* amorphous InGaZnO4 (cooled at 3 K/ps), O atom (bonded to 1 In, 1 Ga and 1 Zn at 1.85 to 2.09 Å), defect-free, quenched sample 4: LAK on r2SCAN geometries (remark: such values missed their lab check; a learned potential made the glass) ¹⁷O NMR quadrupolar coupling parameter C_Q 5.16 MHz